Computed values

EuNbO4 (C2/c) by r2SCAN => occupation n_2p per O atom 4.8, barycentre of the filled part of the O 2p band referenced to the valence band edge Ev -2.41 eV
intermetallic Y2RhPtAl4 (Amm2) by r2SCAN => occupation n_3p per Al atom 2.2, EF-referenced center of mass of the occupied Al 3p partial DOS -2.92 eV
molybdenum nickel phosphide MoNiP8 (P-31c) by r2SCAN => occupation n_4d per Mo atom 5.6, EF-referenced center of mass of the occupied Mo 4d partial DOS -2.80 eV, occupation n_3d per Ni atom 8.7, EF-referenced center of mass of the occupied Ni 3d partial DOS -3.35 eV, occupation n_3p per P atom 3.4, EF-referenced center of mass of the occupied P 3p partial DOS -5.11 eV
CoTeS (P3m1) by r2SCAN+rVV10 => occupation n_3d per Co atom 7.8, EF-referenced center of mass of the occupied Co 3d partial DOS -1.92 eV, occupation n_5s per Te atom 1.9, EF-referenced center of mass of the occupied Te 5s partial DOS -11.57 eV, occupation n_5p per Te atom 4.0, EF-referenced center of mass of the occupied Te 5p partial DOS -3.48 eV
calcium silver mercury bromide CaAgHgBr5 (C2/c) by r2SCAN+rVV10 => occupation n_4d per Ag atom 9.9, barycentre of the filled part of the Ag 4d band referenced to the valence band edge Ev -2.01 eV, occupation n_5d per Hg atom 10, barycentre of the filled part of the Hg 5d band referenced to the valence band edge Ev -5.93 eV, occupation n_4p per Br atom 5.6, barycentre of the filled part of the Br 4p band referenced to the valence band edge Ev -1.84 eV
scandium manganese tin germanide ScMn6Sn2Ge4 (P6/mmm) by r2SCAN => occupation n_3d per Sc atom 2.0, EF-referenced center of mass of the occupied Sc 3d partial DOS -2.08 eV, occupation n_3d per Mn atom 5.9, EF-referenced center of mass of the occupied Mn 3d partial DOS -2.11 eV, occupation n_5s per Sn atom 1.4, EF-referenced center of mass of the occupied Sn 5s partial DOS -7.84 eV
gallium aluminum nitride Ga3AlN4 (Pm) by r2SCAN => occupation n_4s per Ga atom 0.7, barycentre of the filled part of the Ga 4s band referenced to the valence band edge Ev -7.17 eV, occupation n_4p per Ga atom 1.0, barycentre of the filled part of the Ga 4p band referenced to the valence band edge Ev -3.24 eV, occupation n_3p per Al atom 0.8, barycentre of the filled part of the Al 3p band referenced to the valence band edge Ev -3.30 eV
lanthanum zinc silicide La6ZnSi2 (Immm) by r2SCAN => occupation n_3p per Si atom 2.8, EF-referenced center of mass of the occupied Si 3p partial DOS -2.07 eV
Ce2S3F (Ibam) by r2SCAN => occupation n_5d per Ce atom 1.6, EF-referenced center of mass of the occupied Ce 5d partial DOS -3.41 eV, occupation n_4f per Ce atom 1.0, EF-referenced center of mass of the occupied Ce 4f partial DOS -0.97 eV, occupation n_3p per S atom 4.5, EF-referenced center of mass of the occupied S 3p partial DOS -2.50 eV
intermetallic LaScAu2 (P4/mmm) by r2SCAN => occupation n_5d per Au atom 9.6, EF-referenced center of mass of the occupied Au 5d partial DOS -5.01 eV
La2ICl5 (Pm) by r2SCAN+rVV10 => occupation n_5d per La atom 1.6, occupation n_4f per La atom 0.2, barycentre of the filled part of the La 4f band referenced to the valence band edge Ev -1.64 eV, occupation n_5p per I atom 5.2, barycentre of the filled part of the I 5p band referenced to the valence band edge Ev -0.68 eV, occupation n_3p per Cl atom 5.4
Ba2SrGa2 (P-3m1) by r2SCAN => occupation n_5p per Ba atom 6.0, EF-referenced center of mass of the occupied Ba 5p partial DOS -14.35 eV, occupation n_4s per Ga atom 1.7, EF-referenced center of mass of the occupied Ga 4s partial DOS -5.70 eV, occupation n_4p per Ga atom 2.9, EF-referenced center of mass of the occupied Ga 4p partial DOS -1.14 eV
K2Sn(SO4)2 (R-3m) by r2SCAN => occupation n_3p per K atom 6.0, barycentre of the filled part of the K 3p band referenced to the valence band edge Ev -11.74 eV, occupation n_5s per Sn atom 1.9, barycentre of the filled part of the Sn 5s band referenced to the valence band edge Ev -3.43 eV, occupation n_5p per Sn atom 0.8, barycentre of the filled part of the Sn 5p band referenced to the valence band edge Ev -4.48 eV
Sr(NH3)2I2 (C2/m) by r2SCAN+rVV10 => occupation n_2p per N atom 4.4, barycentre of the filled part of the N 2p band referenced to the valence band edge Ev -4.66 eV, occupation n_1s per H atom 0.5, barycentre of the filled part of the H 1s band referenced to the valence band edge Ev -6.27 eV, occupation n_5p per I atom 5.7, barycentre of the filled part of the I 5p band referenced to the valence band edge Ev -0.73 eV
CaAgAl3 (I4mm) by r2SCAN => occupation n_4d per Ag atom 9.7, EF-referenced center of mass of the occupied Ag 4d partial DOS -5.64 eV, occupation n_3p per Al atom 2.5, EF-referenced center of mass of the occupied Al 3p partial DOS -2.90 eV
Ti8Zn2C3N3 (P-3m1) by r2SCAN => occupation n_3d per Ti atom 2.7, EF-referenced center of mass of the occupied Ti 3d partial DOS -2.91 eV, occupation n_3d per Zn atom 9.9, EF-referenced center of mass of the occupied Zn 3d partial DOS -6.91 eV, occupation n_2p per C atom 3.4, EF-referenced center of mass of the occupied C 2p partial DOS -3.37 eV
CrAsTe (P213) by r2SCAN => occupation n_5s per Te atom 1.8, barycentre of the filled part of the Te 5s band referenced to the valence band edge Ev -11.24 eV, occupation n_5p per Te atom 4.2, barycentre of the filled part of the Te 5p band referenced to the valence band edge Ev -2.95 eV
LaRu2Ga5 (Immm) by r2SCAN => occupation n_5d per La atom 2.0, EF-referenced center of mass of the occupied La 5d partial DOS -2.38 eV, occupation n_4f per La atom 0.2, EF-referenced center of mass of the occupied La 4f partial DOS -1.44 eV, occupation n_4d per Ru atom 7.5, EF-referenced center of mass of the occupied Ru 4d partial DOS -2.22 eV
intermetallic HfZrMnCo (P4mm) by r2SCAN => occupation n_3d per Co atom 7.8, EF-referenced center of mass of the occupied Co 3d partial DOS -2.36 eV
potassium silver magnesium chloride KAgMg2Cl6 (C2/c) by r2SCAN+rVV10 => occupation n_3p per K atom 6.0, barycentre of the filled part of the K 3p band referenced to the valence band edge Ev -11.74 eV, occupation n_4d per Ag atom 9.9, barycentre of the filled part of the Ag 4d band referenced to the valence band edge Ev -1.51 eV, occupation n_3p per Cl atom 5.7, barycentre of the filled part of the Cl 3p band referenced to the valence band edge Ev -2.33 eV
cesium thallium plutonium bromide CsTl2PuBr6 (P21/c) by r2SCAN+U => occupation n_5f per Pu atom 5.3, barycentre of the filled part of the Pu 5f band referenced to the valence band edge Ev -0.59 eV, occupation n_4p per Br atom 5.4, barycentre of the filled part of the Br 4p band referenced to the valence band edge Ev -1.95 eV
C8H14CdO12 (P-1) by r2SCAN+rVV10 => occupation n_4d per Cd atom 10, barycentre of the filled part of the Cd 4d band referenced to the valence band edge Ev -5.47 eV, occupation n_1s per H atom 0.5, barycentre of the filled part of the H 1s band referenced to the valence band edge Ev -6.15 eV, occupation n_2p per C atom 2.4, barycentre of the filled part of the C 2p band referenced to the valence band edge Ev -4.86 eV
C11H8F7N2O3PS (Pc) by r2SCAN+rVV10 => occupation n_2p per O atom 4.8, barycentre of the filled part of the O 2p band referenced to the valence band edge Ev -2.31 eV, occupation n_2p per N atom 3.2, barycentre of the filled part of the N 2p band referenced to the valence band edge Ev -6.16 eV, occupation n_3p per S atom 1.4, barycentre of the filled part of the S 3p band referenced to the valence band edge Ev -5.61 eV
Li2SbPO2F6 (P1) by r2SCAN => occupation n_2p per O atom 5.0, barycentre of the filled part of the O 2p band referenced to the valence band edge Ev -2.73 eV, occupation n_2p per F atom 5.6, barycentre of the filled part of the F 2p band referenced to the valence band edge Ev -3.99 eV
hafnium titanium cobalt telluride Hf3Ti3CoTe2 (P-62m) by r2SCAN => occupation n_5d per Hf atom 3.2, EF-referenced center of mass of the occupied Hf 5d partial DOS -2.15 eV, occupation n_3d per Ti atom 3.0, EF-referenced center of mass of the occupied Ti 3d partial DOS -1.56 eV, occupation n_3d per Co atom 7.9, EF-referenced center of mass of the occupied Co 3d partial DOS -2.20 eV
C15H19AuClN3O (P21) by r2SCAN+rVV10 => occupation n_2p per N atom 3.1, barycentre of the filled part of the N 2p band referenced to the valence band edge Ev -5.25 eV, occupation n_1s per H atom 0.7, barycentre of the filled part of the H 1s band referenced to the valence band edge Ev -5.19 eV, occupation n_5d per Au atom 9.5, barycentre of the filled part of the Au 5d band referenced to the valence band edge Ev -1.88 eV
Y4InGa (P21/m) by r2SCAN => occupation n_4s per Ga atom 1.2, EF-referenced center of mass of the occupied Ga 4s partial DOS -6.17 eV, occupation n_4p per Ga atom 2.6, EF-referenced center of mass of the occupied Ga 4p partial DOS -1.54 eV
intermetallic YPd4Ga6 (P-6m2) by r2SCAN => occupation n_4p per Ga atom 2.1, EF-referenced center of mass of the occupied Ga 4p partial DOS -3.78 eV
potassium uranium zirconium sulfide K2UZrS4 (P2/m) by r2SCAN => occupation n_3p per S atom 4.8, EF-referenced center of mass of the occupied S 3p partial DOS -4.20 eV
MgNb4S8 (P63/mmc) by r2SCAN => occupation n_4d per Nb atom 4.1, occupation n_3p per S atom 4.5, EF-referenced center of mass of the occupied S 3p partial DOS -3.43 eV
Ti2FeIr2CuIn2 (P-4m2) by r2SCAN => occupation n_3d per Cu atom 9.7, EF-referenced center of mass of the occupied Cu 3d partial DOS -3.34 eV, occupation n_5s per In atom 1.2, EF-referenced center of mass of the occupied In 5s partial DOS -7.02 eV, occupation n_5p per In atom 2.6, EF-referenced center of mass of the occupied In 5p partial DOS -3.66 eV
ScCu4In (F-43m) by r2SCAN => occupation n_3d per Sc atom 1.9, EF-referenced center of mass of the occupied Sc 3d partial DOS -2.52 eV, occupation n_3d per Cu atom 9.7, EF-referenced center of mass of the occupied Cu 3d partial DOS -3.25 eV, occupation n_5s per In atom 1.2, EF-referenced center of mass of the occupied In 5s partial DOS -6.43 eV